Task: estimate the r2SCAN result for CaMgSn₆ (P4/mmm, No. 123).
Answer: Vzz(Ca) 0.41 ×10²¹ V/m², (Vxx − Vyy)/Vzz at the Ca site 0.00, abs(CQ) for Ca 0.406 MHz, highest pure quadrupole resonance frequency of calcium 0.087 MHz and Vzz(Mg) -0.03 ×10²¹ V/m²

Q: What does r2SCAN give for AuNbS₂ (P6̄m2, No. 187)?
A: The imaginary part of the dielectric constant due to interband transitions at 3 eV is 10 and the imaginary part of the dielectric constant due to interband transitions at 5 eV is 13.

Q: What does r2SCAN + SOC give for BaAgF₆ (P1̄, No. 2)?
A: The magnetocrystalline anisotropy constant is 0.24 MJ/m³ and the anisotropy energy E_ani is 0.18 meV per magnetic atom.

Q: What does r2SCAN give for BaSr5Au4 (C2/m)?
A: The volume per atom is 34.3 Å³/atom.

Q: What does r2SCAN+rVV10 give for N₂O (nitrous oxide) (Pnma, No. 62)?
A: The formation energy from the elements is 0.05 eV atom⁻¹.

Task: estimate the r2SCAN+U+rVV10 result for ordered Cs₀.₅K₀.₅FeI₄ (C2/m, No. 12).
Answer: Vzz(Cs) -5.78 ×10²¹ V/m², (Vxx − Vyy)/Vzz at the Cs site 0.04, abs(CQ) for Cs 0.479 MHz, highest pure quadrupole resonance frequency of cesium 0.103 MHz, Vzz(K) 1.69 ×10²¹ V/m² and (Vxx − Vyy)/Vzz at the K site 0.75

Task: estimate the r2SCAN+U result for Zn₃Mn₉O₁₆ (P4̄m2, No. 115).
Answer: depth of the other spin channel's band edge below the valence band maximum 0.13 eV and spin splitting between the conduction band edges 0.00 eV

Q: What does r2SCAN give for HfZrMoRh (P4mm, No. 99)?
A: The optical absorption per unit volume of a small spherical particle in water between 400 and 700 nm is 13 μm²/μm³ and the optical absorption per unit volume of a small spherical particle in water between 700 and 1350 nm is 4.4 μm²/μm³.

Task: estimate the r2SCAN result for Ba₃Y₂O₅Cl₂ (I4/mmm, No. 139).
Answer: distance to the convex hull 0.0 meV atom⁻¹, energy of cohesion 5.92 eV atom⁻¹ and mass per unit volume 5.05 g/cm3

Task: estimate the r2SCAN+rVV10 shifted to the HSE06 gap result for Cs2ReO2Cl4 (I4/mmm).
Answer: ordinary refractive index at 589 nm 1.99 and real part of the refractive index for E ∥ c at 589 nm 2.03

Q: What does r2SCAN give for ZnGe₂F₆ (C2/c, No. 15)?
A: The Vzz(Zn) is -3.36 ×10²¹ V/m², the (Vxx − Vyy)/Vzz at the Zn site is 0.12, the abs(CQ) for Zn is 9.92 MHz, the highest pure quadrupole resonance frequency of zinc is 2.97 MHz, the Vzz(Ge) is -18.3 ×10²¹ V/m² and the (Vxx − Vyy)/Vzz at the Ge site is 0.66.

Task: estimate the r2SCAN+U result for NaV2O5 (Pmn21).
Answer: shortest V–O distance 1.61 Å and shortest Na–O distance 2.44 Å

Q: What does r2SCAN+rVV10 give for As16Te3 (R-3m)?
A: The modulus of rigidity is 25.0 GPa, the Young's modulus (Y) is 62.4 GPa, the Poisson's ratio ν is 0.25, the mass per unit volume is 5.89 g/cm3, the bulk modulus (K) is 31.6 GPa and the universal anisotropy index (5G_V/GR + KV/KR − 6) is 3.4.

Q: What does r2SCAN give for Ni3Sn-type LaAl3 (P63/mmc)?
A: The reflectivity at 450 nm is 61 %, the reflectivity at 550 nm is 63 %, the reflectivity at 633 nm is 62 % and the reflectivity at 650 nm is 62 %.

Task: estimate the r2SCAN+rVV10 result for La₇PBr₁₂ (R3̄, No. 148).
Answer: elastic constant C11 37.3 GPa, elastic constant C12 11.8 GPa, elastic constant C13 15.6 GPa, elastic constant C33 26.7 GPa, elastic constant C44 16.9 GPa and elastic constant C14 8.3 GPa

Task: estimate the r2SCAN result for Ba₂EuNpO₆ (P2₁/c, No. 14).
Answer: site-resolved magnetic moment (Eu) 6.28 Bohr magnetons and site-resolved magnetic moment (Np) 1.50 Bohr magnetons

Task: estimate the r2SCAN result for Zr₃CTe (Cmcm, No. 63).
Answer: imaginary part of the dielectric constant due to interband transitions at 0.5 eV 62, imaginary part of the dielectric constant due to interband transitions at 0.75 eV 54, imaginary part of the dielectric constant due to interband transitions at 1 eV 44, imaginary part of the dielectric constant due to interband transitions at 1.25 eV 32, imaginary part of the dielectric constant due to interband transitions at 1.5 eV 23 and imaginary part of the dielectric constant due to interband transitions at 2 eV 17

Q: What does r2SCAN give for Pr₂O₃ (praseodymium(III) oxide) (Ia3̄, No. 206)?
A: The ΔE(VB1–VB2) is 0.00 eV.

Q: What does r2SCAN give for LaSc(BO₃)₂ (R3̄, No. 148)?
A: The Vzz(La) is -7.00 ×10²¹ V/m², the (Vxx − Vyy)/Vzz at the La site is 0.00, the abs(CQ) for La is 34.9 MHz, the highest pure quadrupole resonance frequency of lanthanum is 7.47 MHz, the Vzz(Sc) is -1.41 ×10²¹ V/m² and the (Vxx − Vyy)/Vzz at the Sc site is 0.00.

Task: estimate the r2SCAN result for HfCu₆Zn₆ (Immm, No. 71).
Answer: bare Drude plasma energy 4.70 eV, lowest bare plasma energy over all polarisations 4.38 eV, ħω of the lowest plasmon 13.69 eV, −ε1/ε2 at 633 nm 1.0, αs (opaque sample) 27 % and light transmittance τv of a 10 nm layer 31 %

Task: estimate the r2SCAN result for Tl2USi4O12 (C2/c).
Answer: ⟨V_Bader⟩(Tl) 31.0 Å3, ⟨V_Bader⟩(U) 14.6 Å3, ⟨V_Bader⟩(Si) 2.7 Å3 and ⟨V_Bader⟩(O) 17.3 Å3

Q: What does r2SCAN+rVV10 give for TaNb2Se4S2 (Cm)?
A: The ⟨V_Bader⟩(Ta) is 13.1 Å3, the ⟨V_Bader⟩(Nb) is 13.6 Å3, the ⟨V_Bader⟩(Se) is 26.2 Å3 and the ⟨V_Bader⟩(S) is 24.2 Å3.

Task: estimate the r2SCAN+rVV10 result for Ba6SbTe2I3 (C2/m) (remark: metallic, and in good metals electrons carry most of the heat).
Answer: K/μ 1.88, longitudinal speed of sound 3.06 km s⁻¹, sound velocity vT (shear mode) 1.71 km s⁻¹, average sound velocity 1.90 km s⁻¹, θ_Debye 161 K and minimum phonon thermal conductivity 0.29 W/m-K

Task: estimate the r2SCAN result for Cr₂GeC (chromium germanium carbide) (R3̄m, No. 166).
Answer: shortest Cr–C distance 2.02 Å and shortest Cr–Ge distance 2.68 Å

Q: What does HSE06 give for La₂ZnSnO₆ (R3̄, No. 148)?
A: The theoretical band-gap energy is 4.81 eV.

Q: What does r2SCAN give for Sr₂(CN₂)ICl (Cm, No. 8)?
A: The theoretical band-gap energy is 4.60 eV.

Q: What does r2SCAN shifted to the HSE06 gap give for In₃PaF₈ (Pm3̄m, No. 221)?
A: The lowest photon energy with direct absorption coefficient α_dir ≥ 10 μm⁻¹ is 3.19 eV, the direct optical absorption coefficient α at λ = 589 nm is 0.00 per μm and the maximum theoretical PV efficiency for a 0.5-micrometer-thick absorber (direct absorption only) is 3.5 %.

Q: What does r2SCAN give for Li₄PtHfO₆ (C2, No. 5)?
A: The ⟨V_Bader⟩(Li) is 3.0 Å3, the ⟨V_Bader⟩(Pt) is 12.4 Å3, the ⟨V_Bader⟩(Hf) is 9.7 Å3 and the ⟨V_Bader⟩(O) is 13.4 Å3.

Q: What does r2SCAN+U give for CaFe₂O₄ (calcium ferrite) (I4₁/amd, No. 141)?
A: The shortest Fe–O distance is 2.05 Å and the shortest Ca–O distance is 2.18 Å.

Task: estimate the r2SCAN result for CoRhTe₄ (P2₁/c, No. 14).
Answer: theoretical band-gap energy 0.00 eV

Task: estimate the r2SCAN result for BaPdP (P2₁3, No. 198).
Answer: shortest Pd–P distance 2.38 Å and shortest Ba–P distance 3.19 Å

Task: estimate the r2SCAN shifted to the HSE06 gap result for RbKCrO₄ (P2₁/m, No. 11).
Answer: RI (λ = 589 nm, ⊥ ab plane) 1.85, refractive index nb at 589 nm 1.88 and na(589 nm) 1.88